Simulation summary

harmonic transition-state theory on rev-vdW-DF2 run on F-transfer step from adsorbed SiH2F to the Ru(0001) surface, SiH2F* → SiH2* + F* (remark: this method missed its lab check on barriers) finished: log10 of the forward rate constant in s⁻¹ (200 °C) = -2.7, log10 of the forward rate constant in s⁻¹ (300 °C) = 0.0, log10 of the forward rate constant in s⁻¹ (400 °C) = 1.9, log10 of the backward rate constant in s⁻¹ (300 °C, per site at unit coverages) = 9.5